BeGeAsP (I212121) (at 300 K) was studied in r²SCAN, where its lattice thermal conductivity within one 100 nm grain (a) equals 13 W/(m K), its lattice thermal conductivity within one 100 nm grain (b) equals 13 W/(m K) and its lattice thermal conductivity within one 100 nm grain (c) equals 11 W/(m K).
Within r²SCAN+U, monoclinic GaAu2NiO6 (C2/c) (T/K = 300) is found to have a lattice thermal conductivity within one 100 nm grain (a) of 7.2 W/(m K), a lattice thermal conductivity within one 100 nm grain (b) of 8.7 W/(m K) and a lattice thermal conductivity within one 100 nm grain (c) of 4.4 W/(m K).
Within r²SCAN+rVV10, orthorhombic Al2Sr5As6 (Pbam) (T/K = 300) is found to have a lattice thermal conductivity within one 100 nm grain (a) of 1.7 W/(m K), a lattice thermal conductivity within one 100 nm grain (b) of 1.3 W/(m K) and a lattice thermal conductivity within one 100 nm grain (c) of 2.6 W/(m K).
Within r²SCAN+U, NaFePO4 (Pnma) (at 300 K) is found to have a lattice thermal conductivity within one 100 nm grain (a) of 2.0 W/(m K), a lattice thermal conductivity within one 100 nm grain (b) of 3.8 W/(m K) and a lattice thermal conductivity within one 100 nm grain (c) of 2.8 W/(m K).
Ag2PdPt3S8 (P2/m) (at 600 K) was studied in r²SCAN, where its lattice thermal conductivity within one 100 nm grain (a) equals 1.3 W/(m K), its lattice thermal conductivity within one 100 nm grain (b) equals 1.7 W/(m K) and its lattice thermal conductivity within one 100 nm grain (c) equals 1.5 W/(m K).
orthorhombic SnBaOTe (Pnma) (T/K = 600) was studied in r²SCAN+rVV10, where its lattice thermal conductivity within one 100 nm grain (a) equals 0.41 W/(m K), its lattice thermal conductivity within one 100 nm grain (b) equals 0.65 W/(m K) and its lattice thermal conductivity within one 100 nm grain (c) equals 0.54 W/(m K).
hexagonal BaAlBO3F2 (P63/m) (T/K = 300) was studied in r²SCAN, where its lattice thermal conductivity within one 100 nm grain (a) equals 2.6 W/(m K), its lattice thermal conductivity within one 100 nm grain (b) equals 2.6 W/(m K) and its lattice thermal conductivity within one 100 nm grain (c) equals 1.9 W/(m K).
Within r²SCAN, orthorhombic ScAgSe2 (P212121) (T/K = 300) is found to have a lattice thermal conductivity within one 100 nm grain (a) of 0.79 W/(m K), a lattice thermal conductivity within one 100 nm grain (b) of 0.58 W/(m K) and a lattice thermal conductivity within one 100 nm grain (c) of 0.75 W/(m K).
Within r²SCAN, tetragonal GaAg2BS4 (I-4) (T/K = 300) is found to have a lattice thermal conductivity within one 100 nm grain (a) of 0.90 W/(m K), a lattice thermal conductivity within one 100 nm grain (b) of 0.90 W/(m K) and a lattice thermal conductivity within one 100 nm grain (c) of 0.68 W/(m K).
BaCoOsO6 (P312) (at 600 K) was studied in r²SCAN+U, where its lattice thermal conductivity within one 100 nm grain (a) equals 2.8 W/(m K), its lattice thermal conductivity within one 100 nm grain (b) equals 2.8 W/(m K) and its lattice thermal conductivity within one 100 nm grain (c) equals 1.3 W/(m K).
monoclinic MgCu2SiSeS3 (Cm) (T/K = 600) was studied in r²SCAN, where its lattice thermal conductivity within one 100 nm grain (a) equals 1.5 W/(m K), its lattice thermal conductivity within one 100 nm grain (b) equals 1.8 W/(m K) and its lattice thermal conductivity within one 100 nm grain (c) equals 1.4 W/(m K).
Within r²SCAN+U, monoclinic VO4Se (P21/c) (T/K = 600) is found to have a lattice thermal conductivity within one 100 nm grain (a) of 1.4 W/(m K), a lattice thermal conductivity within one 100 nm grain (b) of 2.0 W/(m K) and a lattice thermal conductivity within one 100 nm grain (c) of 2.3 W/(m K).
Within r²SCAN, orthorhombic SnScAgS4 (Imma) (T/K = 300) is found to have a lattice thermal conductivity within one 100 nm grain (a) of 1.6 W/(m K), a lattice thermal conductivity within one 100 nm grain (b) of 1.5 W/(m K) and a lattice thermal conductivity within one 100 nm grain (c) of 1.2 W/(m K).
anticotunnite Li2S (T/K = 300) was studied in r²SCAN, where its lattice thermal conductivity within one 100 nm grain (a) equals 1.7 W/(m K), its lattice thermal conductivity within one 100 nm grain (b) equals 1.8 W/(m K) and its lattice thermal conductivity within one 100 nm grain (c) equals 1.6 W/(m K).
Within r²SCAN, rhombohedral Au3AsS3 (R3c) (T/K = 600) is found to have a lattice thermal conductivity within one 100 nm grain (a) of 0.38 W/(m K), a lattice thermal conductivity within one 100 nm grain (b) of 0.38 W/(m K) and a lattice thermal conductivity within one 100 nm grain (c) of 0.43 W/(m K).
Within r²SCAN, tetragonal CuK2Cs4Si2O8 (P42/mnm) (T/K = 300) is found to have a lattice thermal conductivity within one 100 nm grain (a) of 0.81 W/(m K), a lattice thermal conductivity within one 100 nm grain (b) of 0.81 W/(m K) and a lattice thermal conductivity within one 100 nm grain (c) of 0.91 W/(m K).
monoclinic CrPSeS3 (C2/m) (T/K = 600) was studied in r²SCAN+rVV10, where its lattice thermal conductivity within one 100 nm grain (a) equals 4.8 W/(m K), its lattice thermal conductivity within one 100 nm grain (b) equals 3.1 W/(m K) and its lattice thermal conductivity within one 100 nm grain (c) equals 0.62 W/(m K).
Within r²SCAN+rVV10, monoclinic AlPSe (C2/m) (T/K = 300) is found to have a lattice thermal conductivity within one 100 nm grain (a) of 1.4 W/(m K), a lattice thermal conductivity within one 100 nm grain (b) of 16 W/(m K) and a lattice thermal conductivity within one 100 nm grain (c) of 4.1 W/(m K).
Within r²SCAN, rhombohedral RuSr4O6 (R-3c) (T/K = 300) is found to have a lattice thermal conductivity within one 100 nm grain (a) of 2.9 W/(m K), a lattice thermal conductivity within one 100 nm grain (b) of 2.9 W/(m K) and a lattice thermal conductivity within one 100 nm grain (c) of 3.8 W/(m K).
Within r²SCAN+U, triclinic Co2ZnSbO6 (P1) (T/K = 600) is found to have a lattice thermal conductivity within one 100 nm grain (a) of 2.7 W/(m K), a lattice thermal conductivity within one 100 nm grain (b) of 2.8 W/(m K) and a lattice thermal conductivity within one 100 nm grain (c) of 2.4 W/(m K).
orthorhombic TaMg2LaN4 (Pmn21) (T/K = 600) was studied in r²SCAN, where its lattice thermal conductivity within one 100 nm grain (a) equals 4.0 W/(m K), its lattice thermal conductivity within one 100 nm grain (b) equals 1.8 W/(m K) and its lattice thermal conductivity within one 100 nm grain (c) equals 2.7 W/(m K).
tetragonal SnGaAgSe4 (I-4) (T/K = 600) was studied in r²SCAN+rVV10, where its lattice thermal conductivity within one 100 nm grain (a) equals 0.67 W/(m K), its lattice thermal conductivity within one 100 nm grain (b) equals 0.67 W/(m K) and its lattice thermal conductivity within one 100 nm grain (c) equals 0.75 W/(m K).
Within r²SCAN, rhombohedral Al2Zn3Se6 (R3) (T/K = 300) is found to have a lattice thermal conductivity within one 100 nm grain (a) of 2.9 W/(m K), a lattice thermal conductivity within one 100 nm grain (b) of 2.9 W/(m K) and a lattice thermal conductivity within one 100 nm grain (c) of 2.9 W/(m K).
NaAlP2S6 (Fdd2) (at 300 K) was studied in r²SCAN, where its lattice thermal conductivity within one 100 nm grain (a) equals 0.92 W/(m K), its lattice thermal conductivity within one 100 nm grain (b) equals 1.5 W/(m K) and its lattice thermal conductivity within one 100 nm grain (c) equals 1.7 W/(m K).
Within r²SCAN, BiIn2TaO8 (Cmmm) (at 300 K) is found to have a lattice thermal conductivity within one 100 nm grain (a) of 7.6 W/(m K), a lattice thermal conductivity within one 100 nm grain (b) of 5.6 W/(m K) and a lattice thermal conductivity within one 100 nm grain (c) of 10 W/(m K).
Within r²SCAN+rVV10, Mg2SiSe4 (I-42m) (at 600 K) is found to have a lattice thermal conductivity within one 100 nm grain (a) of 1.4 W/(m K), a lattice thermal conductivity within one 100 nm grain (b) of 1.4 W/(m K) and a lattice thermal conductivity within one 100 nm grain (c) of 1.9 W/(m K).
MnIn2F6 (P-1) (at 300 K) was studied in r²SCAN+U, where its lattice thermal conductivity within one 100 nm grain (a) equals 1.4 W/(m K), its lattice thermal conductivity within one 100 nm grain (b) equals 1.6 W/(m K) and its lattice thermal conductivity within one 100 nm grain (c) equals 1.7 W/(m K).
defect antifluorite CoLi6O4 (T/K = 600) was studied in r²SCAN+U, where its lattice thermal conductivity within one 100 nm grain (a) equals 2.8 W/(m K), its lattice thermal conductivity within one 100 nm grain (b) equals 2.8 W/(m K) and its lattice thermal conductivity within one 100 nm grain (c) equals 3.1 W/(m K).
Within r²SCAN+rVV10, orthorhombic CuYBaTe2Se (Cmcm) (T/K = 300) is found to have a lattice thermal conductivity within one 100 nm grain (a) of 1.8 W/(m K), a lattice thermal conductivity within one 100 nm grain (b) of 1.0 W/(m K) and a lattice thermal conductivity within one 100 nm grain (c) of 1.6 W/(m K).
Within r²SCAN, trigonal ThNaKF6 (P-3) (T/K = 300) is found to have a lattice thermal conductivity within one 100 nm grain (a) of 1.2 W/(m K), a lattice thermal conductivity within one 100 nm grain (b) of 1.2 W/(m K) and a lattice thermal conductivity within one 100 nm grain (c) of 0.73 W/(m K).
monoclinic HfAsO4F (C2/m) (T/K = 300) was studied in r²SCAN, where its lattice thermal conductivity within one 100 nm grain (a) equals 3.7 W/(m K), its lattice thermal conductivity within one 100 nm grain (b) equals 3.5 W/(m K) and its lattice thermal conductivity within one 100 nm grain (c) equals 3.3 W/(m K).
triclinic Cu2C3S3 (P-1) (T/K = 300) was studied in r²SCAN (remark: metallic, and in good metals electrons carry most of the heat; the lattice part leaves out scattering by electrons, so may be too high), where its lattice thermal conductivity within one 100 nm grain (a) equals 0.69 W/(m K), its lattice thermal conductivity within one 100 nm grain (b) equals 1.4 W/(m K) and its lattice thermal conductivity within one 100 nm grain (c) equals 1.2 W/(m K).